[r2SCAN meta-GGA] Li2PbF6 (space group Fddd): density = 4.76 g/cm³, energy above competing phases = 51 meV/atom, cohesive energy = 3.83 eV/atom
[r²SCAN+rVV10] monoclinic Ti2SBr4 (space group Cm, monoclinic): density = 4.24 g/cm³, energy above competing phases = 44 meV/atom, cohesive energy = 4.15 eV/atom
[r²SCAN+rVV10] CuCdCl4·4H2O (space group P-1): density = 2.93 g/cm³, energy above competing phases = -12 meV/atom, cohesive energy = 3.36 eV/atom
[rev-vdW-DF2] rhombohedral ordered CdTe0.6Se0.4 (space group R3m, rhombohedral): density = 5.61 g/cm³, energy above competing phases = 15 meV/atom
[r²SCAN+U] orthorhombic KFeO2 (space group Ima2, orthorhombic): density = 3.29 g/cm³
[r2SCAN meta-GGA] GdSc2B6 (space group P6/mmm): density = 5.33 g/cm³, cohesive energy = 6.24 eV/atom, states at Fermi level = 0.28 per eV per atom
[r²SCAN+U] orthorhombic Sr2La2NiAlO8 (space group Cmmm, orthorhombic): density = 6.15 g/cm³
[r2SCAN meta-GGA] monoclinic LiCu3Ru2O6 (space group C2/m, monoclinic): density = 6.20 g/cm³, energy above competing phases = 13 meV/atom, cohesive energy = 4.63 eV/atom